{"formula": "amorphous phase of In-Ga-Zn-O with 4:2:3 cation stoichiometry", "case": "O atom (bonded to 1 Ga and 3 Zn; 3.77 Å from the defect) at interstitial H (charge -1; as a hydroxyl; nearest metals Ga at 2.4 Å, Zn at 2.6 Å, Zn at 2.8 Å, In at 2.9 Å and Ga at 3.0 Å)", "xc": "LAK on r2SCAN geometries", "remark": "such values missed their lab check; a learned potential made the glass; metals trap two of the electrons, and in HSE06 such forms are almost never as stable as charge +1; the sign means little, as η is near 1", "¹⁷O quadrupole coupling C_Q (eQV_zz/h) [MHz]": 3.20}
{"formula": "amorphous InGaZnO₄ with a low mass density of 5.53 g cm⁻³", "case": "O atom (bonded to 2 In and 1 Zn; 3.04 Å from the defect) at interstitial H (charge -1; as H on metal; nearest metals Zn at 1.7 Å, In at 1.9 Å, Zn at 3.0 Å, Ga at 3.3 Å and Ga at 3.5 Å)", "xc": "LAK on r2SCAN geometries", "remark": "such values missed their lab check; a learned potential made the glass; usually not the lowest form at this charge", "¹⁷O quadrupole coupling C_Q (eQV_zz/h) [MHz]": 3.46}
{"formula": "amorphous phase of In-Ga-Zn-O with 4:1:1 cation stoichiometry", "case": "O atom (bonded to 3 In and 1 Ga; to 4 In without the defect; 3.78 Å from the defect) at an O vacancy (charge +2; the missing O was bonded to 3 In and 1 Ga; nearest metals In at 2.2 Å, In at 2.3 Å, In at 2.4 Å, Ga at 2.4 Å and In at 3.1 Å)", "xc": "DFT-r2SCAN", "remark": "such values missed their lab check; a learned potential made the glass", "¹⁷O quadrupole coupling C_Q (eQV_zz/h) [MHz]": -2.24, "electric field gradient asymmetry parameter": 0.20}
{"formula": "amorphous In-Ga-O with In:Ga = 1:5", "case": "O atom (bonded to 3 Ga; 1.78 Å from the defect) at interstitial H (charge +1; as a hydroxyl; nearest metals Ga at 2.3 Å, Ga at 2.6 Å, Ga at 2.6 Å, Ga at 2.7 Å and Ga at 2.9 Å)", "xc": "DFT-r2SCAN", "remark": "such values missed their lab check; a learned potential made the glass", "¹⁷O quadrupole coupling C_Q (eQV_zz/h) [MHz]": 3.59, "electric field gradient asymmetry parameter": 0.65}
{"formula": "amorphous In-Ga-Zn oxide (In:Ga:Zn = 1:3:2)", "case": "O atom (bonded to 1 In and 3 Zn; 2.99 Å from the defect) at an O vacancy (charge 0; the missing O was bonded to 1 In, 1 Ga and 1 Zn; nearest metals Ga at 1.4 Å, Zn at 1.6 Å, In at 2.4 Å, Ga at 3.1 Å and In at 3.4 Å)", "xc": "LAK on r2SCAN geometries", "remark": "such values missed their lab check; a learned potential made the glass", "¹⁷O quadrupole coupling C_Q (eQV_zz/h) [MHz]": -1.81}
{"formula": "Ga₂O₃ (amorphous)", "case": "O atom (bonded to 3 Ga; 3.04 Å from the defect) at an O vacancy holding one H (charge +1; as H on metal; the missing O was bonded to 3 Ga; nearest metals Ga at 1.8 Å, Ga at 1.8 Å, Ga at 2.6 Å, Ga at 3.1 Å and Ga at 3.4 Å)", "xc": "LAK on r2SCAN geometries", "remark": "such values missed their lab check; a learned potential made the glass", "¹⁷O quadrupole coupling C_Q (eQV_zz/h) [MHz]": 5.87}
{"formula": "amorphous In-Ga oxide (In:Ga = 3:1)", "case": "O atom (bonded to 3 In and 1 Ga; 3.09 Å from the defect) at an O vacancy holding one H (charge -1; as H on metal; the missing O was bonded to 3 In and 1 Ga; nearest metals Ga at 1.3 Å, In at 1.7 Å, In at 2.6 Å, In at 2.6 Å and In at 3.7 Å)", "xc": "DFT-r2SCAN", "remark": "such values missed their lab check; a learned potential made the glass; metals trap two of the electrons, and in HSE06 such forms are almost never as stable as charge +1", "¹⁷O quadrupole coupling C_Q (eQV_zz/h) [MHz]": -2.71, "electric field gradient asymmetry parameter": 0.37}
{"formula": "amorphous In-Zn oxide (In:Zn = 5:1)", "case": "O atom (bonded to 3 In and 1 Zn; 3.26 Å from the defect) at interstitial H (charge -1; as a hydroxyl; nearest metals In at 2.7 Å, In at 2.8 Å, In at 2.8 Å, In at 2.8 Å and In at 2.9 Å)", "xc": "LAK on r2SCAN geometries", "remark": "such values missed their lab check; a learned potential made the glass; metals trap two of the electrons, and in HSE06 such forms are almost never as stable as charge +1; includes a lasting rearrangement of the glass", "¹⁷O quadrupole coupling C_Q (eQV_zz/h) [MHz]": 2.82}